First-principles data

r2SCAN meta-GGA run on added oxygen atom in amorphous W50Si20N30, in one cell, at the highest saddle of the easiest endless path, with nearby atoms Si 1.67, W 2.08, W 2.09, W 2.58 Å away (remark: a learned potential made the glass) finished: imaginary local-mode frequency of O with the host fixed, lowest of three = 143 cm⁻¹, middle of the three O normal-mode frequencies in a rigid host = 483 cm⁻¹, ν_max of the three O modes (host fixed) = 723 cm⁻¹